Simulation summary

Compound, Symmetry, Case, Method, Softest optical mode frequency at q = 0 (negative if unstable) [1/cm]
ordered VMo0.75W0.25, Fmmm, -, r2SCAN meta-GGA, 155.6
HfS8Ti2Zr, P3m1, uniaxial strain ε = -2% along [11-20], MACE-MPA-0+D3(BJ) (machine-learned potential), 18.20